{"formula": "NbB₄", "sg": "Immm", "xc": "optB88-vdW", "volume per atom [Å³ per atom]": 9.2}
{"formula": "Al₅Cu₃NiCo", "sg": "P4mm", "xc": "r²SCAN", "volume per atom [Å³ per atom]": 12.3}
{"formula": "MoWTi₂Se₈", "sg": "Cm", "xc": "r2SCAN+rVV10", "theoretical density [g/cm^3]": 6.527, "average nearest-neighbour interatomic distance [Å]": 2.532, "a-axis length [Å]": 26.46, "length of lattice vector b [Å]": 3.362, "unit-cell parameter c [Å]": 5.911, "β (conventional cell) [deg]": 102.9}
{"formula": "Be2Cd2Se3Te", "sg": "C2", "xc": "r²SCAN", "polycrystalline transverse sound velocity [km/s]": 2.294, "elastic-constant Debye temperature TD [K]": 265.7}
{"formula": "Ga₆Zr₅", "sg": "Cmmm", "xc": "PET-MAD-S 1.6 (machine-learned potential)", "bulk elastic modulus [GPa]": 115}
{"formula": "Al₂In₃P₃As₂", "sg": "R3m", "case": "under 4 GPa pressure", "xc": "PBEsol", "volume per atom [Å³ per atom]": 23.1}
{"formula": "Ge₈S₃Se₄Te", "sg": "P4/mmm", "xc": "PET-MAD-S 1.6 (machine-learned potential)", "volume per atom [Å³ per atom]": 22.1}
{"formula": "HgPtBa₂N", "sg": "P4/mmm", "xc": "r2SCAN+SOC", "heat of formation [eV atom⁻¹]": -0.68}